Si(111), with one H on each top Si atom, etch step (*Si)3Si• + C2F6(g) → (*Si)3SiF + CF3(CF2)(g) (the dangling bond taking F from C2F6), 1.15 nm² cell
functional: r²SCAN+rVV10
transition-state shift in the cell's outward dipole moment, referenced to the surface before the step: 0.10 e Å
Hirshfeld (stockholder) charge of the reacting silicon atom in the activated complex: 0.07 e
Hirshfeld (stockholder) charge of the reacting fluorine atom in the activated complex: -0.16 e
Hirshfeld (stockholder) charge of the reacting carbon atom in the activated complex: 0.23 e
change in supercell dipole along the outward surface normal, from the pre-reaction surface to the post-reaction surface free of gaseous products: -0.12 e Å

SiO2(101) (α-cristobalite, 4.9 NH2/nm²), reaction N-H* + SiH2(NEt2)2 → N-SiH2(NEt2)* + HNEt2 (first ligand exchange), 1.63 nm² supercell
functional: r²SCAN+rVV10
remark: the surface is metastable, as it has a lower form
Δμ⊥ per cell after the step vs. the surface before it (positive outward, any gas product removed): -0.06 e Å